Relaxed structures from a DFT study of these cases:
- bis(ethylcyclopentadienyl)ruthenium adsorbed on Co(0001), with a full layer of H in fcc hollows
- the reaction Ru(EtCp)2 → C14H17Ru* + H* (by C-H scission; Ru(EtCp)2 = bis(ethylcyclopentadienyl)ruthenium) on Co(0001), with a full layer of H in fcc hollows
- the reaction Ru(EtCp)2 → Ru(EtCp)* + EtCp* (Ru(EtCp)2 = bis(ethylcyclopentadienyl)ruthenium) on Co(0001), with a full layer of H in fcc hollows

They can include metastable forms and reference structures, such as a clean host or a free molecule. Learned potentials proposed many of the starting structures, and made any amorphous part.

A slab (Co64H16, net moment 113.7 μB), relaxed in r2SCAN+rVV10 with the first 32 atoms held:
80
Lattice="9.8533 0 0 -4.9267 8.5332 0 0 0 30" pbc="T T F"
Co 0 1.422 6
Co 2.463 1.422 6
Co 4.927 1.422 6
Co 7.39 1.422 6
Co -1.232 3.555 6
Co 1.232 3.555 6
Co 3.695 3.555 6
Co 6.158 3.555 6
Co -2.463 5.689 6
Co 0 5.689 6
Co 2.463 5.689 6
Co 4.927 5.689 6
Co -3.695 7.822 6
Co -1.232 7.822 6
Co 1.232 7.822 6
Co 3.695 7.822 6
Co 1.232 0.711 8.001
Co 3.695 0.711 8.001
Co 6.158 0.711 8.001
Co 8.622 0.711 8.001
Co 0 2.844 8.001
Co 2.463 2.844 8.001
Co 4.927 2.844 8.001
Co 7.39 2.844 8.001
Co -1.232 4.978 8.001
Co 1.232 4.978 8.001
Co 3.695 4.978 8.001
Co 6.158 4.978 8.001
Co -2.463 7.111 8.001
Co 0 7.111 8.001
Co 2.463 7.111 8.001
Co 4.927 7.111 8.001
Co -0.005 1.425 10.055
Co 2.459 1.425 10.056
Co 4.922 1.426 10.055
Co 7.385 1.426 10.057
Co -1.236 3.559 10.055
Co 1.227 3.559 10.056
Co 3.69 3.559 10.055
Co 6.154 3.559 10.056
Co -2.468 5.692 10.055
Co -0.004 5.692 10.056
Co 2.459 5.692 10.055
Co 4.922 5.692 10.056
Co -3.7 7.825 10.055
Co -1.236 7.825 10.056
Co 1.227 7.826 10.056
Co 3.691 7.826 10.056
Co 1.232 0.715 12.033
Co 3.693 0.711 12.033
Co 6.157 0.712 12.037
Co 8.616 0.713 12.033
Co -0.001 2.846 12.037
Co 2.459 2.846 12.033
Co 4.926 2.848 12.034
Co 7.388 2.845 12.033
Co -1.232 4.98 12.033
Co 1.228 4.979 12.034
Co 3.695 4.979 12.035
Co 6.154 4.98 12.035
Co -2.467 7.113 12.036
Co -0.003 7.113 12.033
Co 2.462 7.114 12.035
Co 4.925 7.111 12.032
H 0 0.001 12.953
H 4.927 0.001 12.962
H 7.39 0 12.965
H -1.229 2.134 12.961
H 1.23 2.134 12.965
H 3.695 2.134 12.956
H 6.157 2.133 12.961
H -2.464 4.268 12.956
H 0 4.266 12.963
H 2.465 4.268 12.958
H 4.926 4.268 12.966
H -3.693 6.401 12.963
H -1.233 6.401 12.959
H 1.232 6.4 12.959
H 3.694 6.4 12.961
H -2.464 8.532 12.962

A slab (C14Co64H34Ru, net moment 112.3 μB), relaxed in r2SCAN+rVV10 with the first 32 atoms held:
113
Lattice="9.8533 0 0 -4.9267 8.5332 0 0 0 30" pbc="T T F"
Co 0 1.422 6
Co 2.463 1.422 6
Co 4.927 1.422 6
Co 7.39 1.422 6
Co -1.232 3.556 6
Co 1.232 3.556 6
Co 3.695 3.556 6
Co 6.158 3.556 6
Co -2.463 5.689 6
Co 0 5.689 6
Co 2.463 5.689 6
Co 4.927 5.689 6
Co -3.695 7.822 6
Co -1.232 7.822 6
Co 1.232 7.822 6
Co 3.695 7.822 6
Co 1.232 0.711 8.001
Co 3.695 0.711 8.001
Co 6.158 0.711 8.001
Co 8.622 0.711 8.001
Co 0 2.844 8.001
Co 2.463 2.844 8.001
Co 4.927 2.844 8.001
Co 7.39 2.844 8.001
Co -1.232 4.978 8.001
Co 1.232 4.978 8.001
Co 3.695 4.978 8.001
Co 6.158 4.978 8.001
Co -2.463 7.111 8.001
Co 0 7.111 8.001
Co 2.463 7.111 8.001
Co 4.927 7.111 8.001
Co -0.003 1.416 10.044
Co 2.458 1.425 10.048
Co 1.236 3.569 10.021
Co 3.687 3.567 10.027
Co -2.467 5.703 10.036
Co 0.004 5.694 10.04
Co 2.46 5.691 10.021
Co 4.915 5.692 10.037
Co 4.919 1.418 10.05
Co 7.385 1.456 10.078
Co -1.266 3.539 10.069
Co 6.185 3.538 10.074
Co -3.694 7.824 10.05
Co -1.24 7.826 10.052
Co 1.23 7.831 10.055
Co 3.689 7.828 10.051
Co 1.211 0.717 12.043
Co 6.128 0.708 12.031
Co 8.648 0.7 12.029
Co 4.875 2.846 11.975
Co 0.058 2.85 11.958
Co -1.23 5.012 11.974
Co 1.245 4.989 12.011
Co 3.677 4.986 12.003
Co 6.152 5.012 11.977
Co 2.457 7.05 11.986
Co 3.709 0.72 12.053
Co 2.468 2.83 12.065
Co -2.463 7.097 12.05
Co -0.009 7.122 12.078
Co 4.939 7.125 12.069
Co 7.391 2.829 12.605
H 2.462 0.002 12.934
H 0.002 4.266 12.864
H 4.925 4.266 12.869
H -2.467 4.367 12.949
H 3.707 6.401 12.948
H 2.458 8.387 12.862
H 1.253 2.13 12.989
H 3.686 2.131 13.006
H -1.051 2.221 12.969
H 5.983 2.254 13.018
H 2.462 4.254 12.955
H -3.698 6.414 12.998
H -1.226 6.417 12.998
H 1.226 6.398 12.972
H -4.905 8.516 13.018
H -0.027 8.518 13.018
H 7.388 1.378 13.129
C 7.456 3.133 14.535
H 3.434 7.765 14.894
H -0.194 3.153 14.979
H 5.304 3.399 15.116
H 0.774 8.064 15.23
C -1.209 3.284 15.329
C 6.346 3.419 15.4
H -4.069 7.674 15.377
H 0.838 0.901 15.493
C 2.945 8.125 15.787
C 1.536 8.282 15.964
C -3.893 8.515 16.051
Ru 7.422 1.708 16.201
H -2.836 8.497 16.325
C -1.571 3.66 16.661
C 6.853 3.746 16.697
H 0.352 5.634 16.672
C 3.606 8.512 16.996
C 6.24 0.232 17.288
C -4.78 8.432 17.287
H 6.263 4.003 17.566
C -0.152 5.471 17.627
H 5.28 0.451 17.731
H 0.247 3.351 17.711
H -1.001 6.157 17.673
C -0.619 4.018 17.753
H 5.271 7.486 17.808
C 7.513 0.372 17.921
H 0.407 0.693 17.994
H 0.546 5.738 18.423
H -1.097 3.857 18.724
H 7.687 0.725 18.928
